{"compound": "zirconium tetrabromide (ZrBr4)", "space_group": "P2/c", "system": "(001)-plane biaxial strain: +3%, cell clamped out of plane", "method": "PET-OMat-S+D3(BJ) (machine-learned potential)", "energy relative to the unstrained cell [meV/atom]": 3.649, "mean in-plane stress, positive in tension [GPa]": 0.518}
{"compound": "In3GaTe4", "space_group": "I422", "system": "(001)-plane biaxial strain: +2.25%, cell clamped out of plane", "method": "vdW-DF", "energy relative to the unstrained cell [meV/atom]": 4.655, "mean in-plane stress, positive in tension [GPa]": 0.798}